First-principles data

r2SCAN run on NdDyS3 [#62] finished: heat of formation = -2.41 eV/atom
r2SCAN run on CsAgRu2O8 [#148] finished: oxygen 2p occupation number per atom = 4.7, band center ε_2p − EF of occupied O states = -4.42 eV
r2SCAN shifted to the HSE06 gap+SOC run on Bi2(SeO3)3 [#14] finished: RI at 589 nm (close to the ab-plane normal) = 2.13, refractive index n at 5° from [100] (λ = 589 nm) = 2.16, index of refraction along b at a wavelength of 589 nm = 2.17
r2SCAN+U run on Al2Ti7O15 [#2] (remark: metallic, and in good metals electrons carry most of the heat) finished: bulk/shear modulus ratio = 2.25, compressional wave velocity = 9.05 km/s, sound velocity vT (shear mode) = 4.78 km/s, average acoustic velocity = 5.35 km/s, Debye temp. = 726 K, amorphous limit of the lattice thermal conductivity = 2.2 W m-1 K-1
r2SCAN+rVV10 run on C4H4N6S2 [#15] finished: sulfur 3p occupation number per atom = 3.9, VBM-referenced center of mass of the occupied S 3p partial DOS = -2.11 eV
r2SCAN+SOC run on tetragonal Bi4Ti3O12 finished: r²SCAN energy gap with spin-orbit interaction = 1.54 eV [measured: Bi4Ti3O12 (phase not stated): band gap 2.9 eV (photocatalyst sample)]
r2SCAN run on ZnInAlS4 [#82] finished: sulfur 3p occupation number per atom = 4.8, VBM-referenced center of mass of the occupied S 3p partial DOS = -1.96 eV
r2SCAN+rVV10 run on C32H34Cl4O6W2 [P-1] finished: tungsten 5d occupation number per atom = 4.7, VBM-referenced center of mass of the occupied W 5d partial DOS = -3.46 eV, hydrogen 1s occupation number per atom = 0.6, VBM-referenced center of mass of the occupied H 1s partial DOS = -5.76 eV, carbon 2p occupation number per atom = 2.8, VBM-referenced center of mass of the occupied C 2p partial DOS = -5.62 eV
r2SCAN shifted to the HSE06 gap run on NaYP2S6 [P-1] finished: n(0) = 2.28, electronic contribution to the dielectric constant = 5.21, refractive index at 589 nm = 2.38, birefringence in the long-wavelength limit = 0.204, optical birefringence at 589 nm = 0.227, Abbe's number = 17
r2SCAN run on SrRhZn2 [#63] finished: stiffness matrix element C44 = 16.3 GPa, stiffness matrix element C55 = 35.4 GPa, stiffness matrix element C66 = 17.1 GPa
r2SCAN run on Fe5Si [#65] finished: width of the hyperbolic region = 0.00 eV, average interband dielectric loss factor ε″ over the 800–2500 nm band = 36
r2SCAN+SOC run on RbC3O3N7 [#29] finished: energy separation of the spin-split valence bands = 0.00 meV, conduction-electron spin splitting = 0.00 meV